DFT results

CH$_{2}$CHCHO* → CH$_{2}$CHCO* + H* on Rh(111)
functional: optB88-vdW//rev-vdW-DF2
remark: not checked against measurements
reaction energy with each species adsorbed separately: -0.17 eV

clean Si$_{0.5}$Ge$_{0.5}$(001)-(2×1) strained to Si (−2.0%), reaction Al (adatom) + Si (top layer) → Al (top layer) + Si (adatom) (an adatom's exchange into the top layer), 2.36 nm² supercell
functional: r2SCAN+rVV10
remark: not checked against measurements; one random arrangement of the alloy
E$_{a}$: 1.37 eV
reverse barrier height with respect to an intermediate: 0.85 eV

SiH$_{3}$Cl adsorbed on the Si-terminated (10-11) surface of hexagonal MoSi$_{2}$
functional: rev-vdW-DF2
vibrational zero-point energy change accompanying adsorption: 0.02 eV
net Bader charge of the adsorbate: -0.02 e
ΔWF on adsorption, 1.07 nm² per adsorbate: -0.24 eV
highest harmonic vibrational frequency of the adsorbate: 2200 cm⁻¹

α-cristobalite SiO2(101) with 4.9 single silanols per nm², band of the C-C stretch of CH bonded to two C and Hf (2 modes per cell) at the reacting site after the step O-H* + HfCp(NMe2)3 → O-Hf(C5H5)(NMe2)2* + HNMe2, 1.6 nm² cell
functional: r2SCAN+rVV10
remark: such values missed their lab check in r2SCAN+rVV10; the product may have lower forms
harmonic vibrational frequency of the band's lowest mode: 1389 cm⁻¹
harmonic vibrational frequency of the band's highest mode: 1395 cm⁻¹

hydroxylated α-Al2O3(0001), with 15.3 bridging OH per nm², band of the bend of CH bonded to two C and Hf (mixed with the C-C stretch of CH bonded to two C and Hf; the highest in wavenumber of 8 such; one mode per cell) at the reacting site after the step O-H* + Hf(MeCp)2Me(OMe) → O-Hf(MeCp)2(OMe)* + CH4, 1.4 nm² cell
functional: PBEsol
remark: such values missed their lab check in r2SCAN+rVV10; the product may have lower forms
harmonic frequency: 1404 cm⁻¹

diamond cubic silicon, (Al$_{Si}$–Ga$_{Si}$) defect complex, most favourable atomic arrangement for each defect charge
functional: DD-r2SCAN
relaxation volume ΔV$_{rel}$ of the -1 charge state, Fermi energy at the valence band edge: 8.6 Å3
relaxation volume of the defect with charge -1, electron chemical potential at the CBM: 11.3 Å3
slope of defect formation energy vs. (001) biaxial tensile strain, charge state -1, Fermi level at VBM: -67 meV/%
strain derivative of the defect formation energy for uniaxial stress along [110] (tensile strain positive), charge state -1, E$_{F}$ at the VBM, minimum over defect orientations: -57 meV/%
max. dE_f/dε over orientations (uniaxial stress ∥ [110], tensile ε > 0, q = -1, E$_{F}$ = E$_{VBM}$): -6 meV/%

clean NiSi(010) (Pnma setting, b the shortest axis), surface Ni atom (bonded to 4 Si, and to Cl and Mo of the adsorbate; 0.3 Å above the adsorbate-free surface's top heavy atom) beside intact adsorbed MoOCl4, adsorbed at an areal density of 0.89/nm²
functional: PBEsol ΔSCF on r2SCAN+rVV10 geometries
remark: its lab check passed, but had no case like this; the thin slab distorts; the surface is metastable, as it has a lower form; its calibration, in a metal, may not carry over; at best metastable, as a reacted form is lower
Ni 2p3/2 core-level binding energy relative to E$_{F}$ (calibrated against one experimental peak): 852.94 eV

O vacancy in amorphous In–Ga–O with a cation ratio In:Ga of 1:5, E$_{F}$ at CBM, ½O$_{2}$ as reference state, 180-atom structure no. 4
functional: HSE06 (relaxed in HSE06)
remark: a learned potential made the glass; not checked against measurements; corrected for the glass's own relaxation
formation plus migration energy for long-range diffusion, from the lowest-energy site, charge state +2: 4.30 eV

O vacancy near the interface of orthorhombic Hf$_{0.5}$Zr$_{0.5}$O$_{2}$(100) on amorphous SiO$_{2}$, d = 5.9 Å from interface 1 into the orthorhombic Hf$_{0.5}$Zr$_{0.5}$O$_{2}$ layer, nearest neighbours 1 Hf, 2 Zr
functional: HSE06
remark: one site in one model; this method missed its lab check
A$_{iso}$(91Zr) of the atom with the highest spin population, q = +1: -122.6 MHz

Na adatom on free-standing O-doped 1H-TaS$_{2}$ monolayer (one upper-face S replaced by O)
functional: RPBE on rev-vdW-DF2 geometries
remark: the same calculation in r2SCAN+rVV10 missed its lab check
maximum binding energy over all sites, relative to the free atom (positive = bound): 2.88 eV
energy of the transition state for crossing the sheet, with the free atom as zero: 1.80 eV
energy at the global minimum site vs. adatom on the pristine sheet: -0.18 eV
energy at the top of the pass-through path measured from the adatom state on the pristine monolayer: 4.49 eV

the reaction Ru(CH2CHCHCH2)* → Ru* + CH2CHCHCH2* on Ru(10-15)
functional: optB88-vdW//rev-vdW-DF2
remark: the same calculation in rev-vdW-DF2 missed its lab check
activation barrier relative to the adsorbed reactant: 0.77 eV

gaseous CoFCl2⁺, quartet, rearranged, cation of: dichlorofluorocobalt
functional: ωB97X-D3(BJ)
r(Co-F): 1.702 Å
d$_{min}$(Co–Cl): 2.372 Å

CHCHCCHCH adsorbate on NiSi$_{2}$(111), Si-terminated
functional: rev-vdW-DF2
remark: this method missed its lab check
formation energy relative to CH$_{4}$(g) and H$_{2}$(g): 5.75 eV

gas-phase reaction AlH2Br → AlH2 + Br
functional: a collision-limit estimate on CCSD(T)//PBE0-D3(BJ)
remark: not checked against measurements
log10 k$_{∞}$ (s⁻¹), upper bound, 200 °C: -31.3
log10 k$_{∞}$ (s⁻¹), upper bound, 300 °C: -23.0
log10 k$_{∞}$ (s⁻¹), upper bound, 400 °C: -17.2

clean Si(001)-2×1, with its top three layers of Ge, reaction SiH2Cl2(g) → SiH2Cl* + Cl* (dissociative adsorption; the two halves go to facing atoms of two dimer rows) at whichever two nearby dimer atoms give the lowest path (bare Ge and bare Ge), 2.36 nm² cell
functional: HSE06-D3(BJ)//r2SCAN+rVV10
remark: not checked against measurements
adsorption energy before reaction (negative if bound): -0.62 eV
reaction energy from separated reactants to product: -1.27 eV

bond-breaking step that turns adsorbed Ti(NH)I$_{3}$ into adsorbed TiNI$_{3}$ plus hydrogen adatom on N/Ti-terminated TiN(100)
functional: harmonic transition-state theory on optB88-vdW//rev-vdW-DF2
remark: the same calculation in rev-vdW-DF2 missed its lab check on barriers
log10 k$_{f}$(200 °C) in s⁻¹: -3.4
log10 k$_{f}$(300 °C) in s⁻¹: -0.6
log10 k$_{f}$(400 °C) in s⁻¹: 1.4
log10 of the backward rate constant in site⁻¹ s⁻¹ at 300 °C and unit coverages: 6.5

wet chemical oxidation of the In-Sb bond in InSb (cluster model In(OH)$_{2}$(H$_{2}$O)-SbH$_{2}$) by aqueous H$_{2}$O$_{2}$, 3 more waters included explicitly, 1 mol dm⁻³ etchant, oxidation proceeds stepwise
functional: ωB97M-V/SMD//B3LYP-D4
remark: this method missed its lab check; probably too high, as this functional overestimates saddles with a long O-O bond; includes the metal's uptake of water; the metal may hold too few waters
electronic energy of the second transition state relative to the separated reactants (Sb-O forms, In-Sb breaks, O-O breaks and H transfer): 44.1 kJ/mol

transformation of H$_{2}$O plus GeH$_{3}$(GeH$_{3}$) into GeH$_{4}$ plus GeH$_{3}$(OH) under aqueous conditions, 1 molar in pure water, molecules treated as undissociated, explicit solvent omitted
functional: ωB97M-V/SMD//B3LYP-D4
remark: checked against only a few measurements
ΔG of reaction (25 °C): 3.9 kJ/mol
electronic energy of reaction: 20.7 kJ/mol

Pd$_{2}$LuSi$_{2}$ (I4/mmm)
functional: TASK
remark: not checked against measurements
resistivity–mean free path product for transport along a, constant-λ approximation: 14.5 ×10⁻¹⁶ Ω m²
ρλ along the c axis at constant λ: 7.54 ×10⁻¹⁶ Ω m²
ρλ averaged over directions at constant λ: 11.1 ×10⁻¹⁶ Ω m²

amorphous Si3N4 with 4.3 NH2 and 4.3 NH per nm², reaction [C11H19O2]* + MoCl5 → Cl* + [C11H19O2]MoCl4 at a full inhibitor layer of 2,2,6,6-tetramethyl-3,5-heptanedione (enol) (bound by Hthd + NH2* → C11H19O2* + NH3; 1.7 per nm²), less one molecule per cell,, 1.16 nm² cell, gas at 10 Pa
functional: transition-state theory on HSE06-D3(BJ)//r2SCAN+rVV10
remark: not checked against measurements; a higher saddle may lie on the way; from a constrained structure, not a true saddle; its edge-sharing tetrahedra may be unusually reactive; its electronic state is in doubt; one patch of a glass that a learned potential made; the adsorbed precursor is ionized, so this holds only at about one per cell; the reference layer relaxed to a lower form; the slab has a lower form; with estimated vibrations
lg(k/s⁻¹) for the reaction starting from the adsorbed state, 400 °C: -18.0

gaseous CH2FCHF2, name: 1,1,2-trifluoroethane
functional: r2SCAN-D4//ωB97X-D3(BJ)
remark: not checked against measurements; the ion is at best metastable
adiabatic electron affinity (anion is a weakly bound complex of fragments): -0.21 eV
VDE of the anion (dissociated into weakly bound fragments): 3.47 eV

InGaZnO$_{4}$ in a low-density amorphous state at 4.75 g/cm³, In atom (bonded to 6 O; 3.96 Å from the defect) at interstitial H (charge -1; as a hydroxyl; nearest metals Zn at 2.4 Å, In at 2.5 Å, Zn at 2.5 Å, Zn at 2.9 Å and Ga at 3.1 Å)
functional: HSE06 on r2SCAN geometries
remark: such values missed their lab check, which had only other elements; a learned potential made the glass; metals trap two of the electrons, and in HSE06 such forms are almost never as stable as charge +1; the sign means little, as η is near 1
¹¹⁵In NMR quadrupolar coupling parameter C_Q: -208 MHz

initially bare Al(111), after adsorbing 4.8 Cl per nm², 0.83 nm² cell
functional: r2SCAN+rVV10
remark: a rebuilt layer, which a real surface needn't reach
average Bader charge of added Cl bonded to 1 Al, at least one of which lies more than 0.6 Å above it: -0.86 e
mean length of the bonds from added Cl to its Al neighbours (1 bonded, one or more over 0.6 Å higher than the Cl): 2.172 Å

amorphous HfO$_{2}$ with 6.7 OH groups/nm², F atom (bonded to Hf of the surface) of reacted ClF3 (split into ClF (with no bond to the surface) and 2 × F (on Hf)), adsorbed at an areal density of 0.84/nm²
functional: r2SCAN on r2SCAN+rVV10 geometries
remark: one small patch, and a learned potential made the glass; other products may be lower
F Bader charge (ground state): -0.70 e
Bader charge of F with the core hole (hole charge included): 0.00 e
adsorbate Bader electron gain in the core-hole state (overstates charge transfer): 0.19

Σ97 (940)[001] symmetric tilt grain boundary in fcc Cu
functional: PBEsol + Landauer transport
remark: the same calculation in r2SCAN missed its lab check
resistance-area product: 0.147 fΩ m²
mean electron reflectance: 14.6 %
Landauer G/A: 0.9890 ×10¹⁵ S/m²

the gas-phase reaction Co(acac)(C4H6) → Co(C4H6) + acac, C4H6: butadiene, acac: acetylacetonato
functional: a collision-limit estimate on ωB97M-V//PBE0-D3(BJ)
remark: not checked against measurements; spin-contaminated; a ground state's spin is unsure
log10 k$_{∞}$ (s⁻¹), upper bound, 200 °C: -27.0
log10 k$_{∞}$ (s⁻¹), upper bound, 300 °C: -18.7
log10 k$_{∞}$ (s⁻¹), upper bound, 400 °C: -12.9

CuAl2 (I4/mcm), H migration by the interstitial mechanism, no tunneling, in the slowest direction, within the (001) plane
functional: RPBE + harmonic transition-state theory on rescaled r2SCAN geometries and vibrations
remark: not checked against measurements; in at least one functional the barrier is too small to resolve; rough, as the barrier is comparable to kT
base-10 logarithm of the diffusivity D (m²/s) at 100 °C: -12.6
base-10 logarithm of the diffusivity D (m²/s) at 400 °C: -9.8
base-10 logarithm of the diffusivity D (m²/s) at 800 °C: -8.6
activation energy for diffusion from the Arrhenius slope at 400 °C: 0.46 eV
log₁₀ of the diffusivity prefactor in m²/s at 400 °C: -6.4

Al-doped wurtzite Ga$_{0.75}$Sc$_{0.25}$N with Al on 16.7% of cation sites, zero stress, one Ga$_{28}$Sc$_{12}$Al$_{8}$N$_{48}$ special quasirandom structure (SQS)
functional: r2SCAN
remark: not checked against measurements
longitudinal acoustic velocity along c (open circuit): 7.67 km/s

the gas-phase dissociative ionization e⁻ + GeMe2F → GeMeF⁺ + CH3 + 2 e⁻
functional: CCSD(T)//ωB97X-D3(BJ)
remark: not checked against measurements
0 K thermochemical threshold energy: 10.73 eV

adlayer of MoCp on Mo(111), supercell area of 1.55 nm²
functional: r2SCAN+rVV10//rev-vdW-DF2
remark: not checked against measurements; at best metastable in rev-vdW-DF2; a forced packing, past saturation; lies above a mixture of thinner and denser layers in rev-vdW-DF2
adlayer formation energy per adsorbate at 5.2/nm², with bulk Mo, gaseous CH$_{4}$ and gaseous H$_{2}$ as reference states: 5.95 eV

CHCCCHCHC* dissociation into CCHCHC* and CHC* on Ir(211)
functional: harmonic transition-state theory on optB88-vdW//rev-vdW-DF2
remark: the same calculation in rev-vdW-DF2 missed its lab check on barriers
log10 k$_{f}$(200 °C) in s⁻¹: 1.3
log10 k$_{f}$(300 °C) in s⁻¹: 3.3
log10 k$_{f}$(400 °C) in s⁻¹: 4.8
log10 of the backward rate constant in site⁻¹ s⁻¹ at 300 °C and unit coverages: 0.4

gas-phase ion-pair formation e⁻ + TiCl(OEt) → TiCl⁻ + OEt⁺ (rearranged) + e⁻
functional: CCSD(T)//ωB97X-D3(BJ)
remark: not checked against measurements
0 K thermochemical threshold energy: 10.15 eV